a-InGaO (In:Ga = 3:1), In atom (bonded to 6 O at 2.12 to 2.52 Å), pristine structure from quench run 5 / r2SCAN (remark: such values missed their lab check, which had only other elements; a learned potential made the glass) / ¹¹⁵In C_Q 272 MHz / quadrupolar asymmetry parameter η_Q 0.68